Computed values

When Hf-site Sc complexed with Hf-site Zr (ScHf–ZrHf) in monoclinic hafnium oxide in P21/c (charge 0, spin 1/2, about C1 symmetry, nucleus: Sc with 7 O at 2.06 to 2.33 Å, part of the defect, 2.19 Å from the atom with the most spin) is calculated with PBEsol on HSE06 geometries, the Voronoi atomic spin population ρ is -0.009 electrons.
When a Si-on-C antisite defect complexed with Si-site Ti (SiC–TiSi) in 4H-silicon carbide (4H polytype, charge +1, spin 1/2, on the quasi-cubic site of C and the quasi-cubic site of Si, about C3v symmetry, nucleus: Si with 4 C at 1.84 to 1.98 Å and 1 Ti at 2.57 Å, 4.62 Å from the atom with the most spin, mean of 3 alike) is calculated with r2SCAN on HSE06 geometries, the Voronoi atomic spin population ρ is 0.015 electrons.